Ta(NtBu)(NEt2)3 adsorbed on bare In0.5Ga0.5As(110), coverage 0.51 per nm², intact by ωB97M-V//r²SCAN+rVV10 (remark: the same calculation in r2SCAN+rVV10 missed its lab check; the alloy is an ordered stand-in) → adsorbate binding energy E<sub>b</sub> (more negative = stronger binding) -1.73 eV
Ti(NMe₂)₄ on bare Al(111), coverage 0.91 per nm², intact by rev-vdW-DF2 (remark: the same calculation in r2SCAN+rVV10 missed its lab check; partly dissociated, with a bond stretched by over 18%) → adsorbate binding energy E<sub>b</sub> (more negative = stronger binding) -1.33 eV